DFT results

| formula | case | method | remark | result |
|---|---|---|---|---|
| the reaction Ru(acac)2(CO)2* → Ru(acac)2(CO)* + CO* on Ru(0001) precovered with 13.2 Al per nm² | 1.59 nm² cell, acac: acetylacetonate | harmonic transition-state theory on r2SCAN+rVV10//rev-vdW-DF2 | the same calculation in rev-vdW-DF2 missed its lab check on clean surfaces' barriers; the surface itself rearranges; the barrier may be far too high, as the path may not begin at the reactant's lowest pose; the search may have missed a lower arrangement of the layer; may be too fast, as any rise to the separated fragments isn't counted | log10 of the forward rate constant in s⁻¹ (200 °C) -5.9; log10 of the forward rate constant in s⁻¹ (300 °C) -2.5; log10 of the forward rate constant in s⁻¹ (400 °C) -0.1 |
| reaction RhCp(CO)2* + O* → Rh(CO)2* + cyclo[CH(O)CHCHCHCH]* on Rh(100) | - | harmonic transition-state theory on r2SCAN+rVV10//rev-vdW-DF2 | the same calculation in rev-vdW-DF2 missed its lab check on barriers; an adsorbate's ring lies on the surface, and has nearly left its metal; the path's real top is probably higher; only an estimate, as no saddle converged | log10 of the forward rate constant in s⁻¹ (200 °C, per site at unit coverages) 0.0; log10 of the forward rate constant in s⁻¹ (300 °C, per site at unit coverages) 2.1; log10 of the forward rate constant in s⁻¹ (400 °C, per site at unit coverages) 3.7 |
| ALD surface step CH3OH* + F* → CH3O* + HF* on Ir(211) with 12.8 nm⁻² of preadsorbed F | slab cell with a surface area of 1.09 nm² | harmonic transition-state theory on r2SCAN+rVV10//rev-vdW-DF2 | the same calculation in rev-vdW-DF2 missed its lab check on clean surfaces' barriers; the layer rearranges into a higher form than its reference, and a lower one may exist | log10 of the forward rate constant in s⁻¹ (200 °C, per site at unit coverages) 13.0; log10 of the forward rate constant in s⁻¹ (300 °C, per site at unit coverages) 13.1; log10 of the forward rate constant in s⁻¹ (400 °C, per site at unit coverages) 13.1 |
| ALD surface step Si2H6* + F* → SiH3SiH2* + HF* on Mo(110) with 7.1 nm⁻² of preadsorbed F | slab cell with a surface area of 1.12 nm² | harmonic transition-state theory on rev-vdW-DF2 | this method missed its lab check on clean surfaces' barriers; the layer rearranges into a higher form than its reference, and a lower one may exist; an adsorbate has partly split; an adsorbed state may be short-lived; it may split as it lands; the barrier may be far too high, as the path may not begin at the reactant's lowest pose | log10 of the forward rate constant in s⁻¹ (200 °C, per site at unit coverages) -14.2; log10 of the forward rate constant in s⁻¹ (300 °C, per site at unit coverages) -9.4; log10 of the forward rate constant in s⁻¹ (400 °C, per site at unit coverages) -6.0 |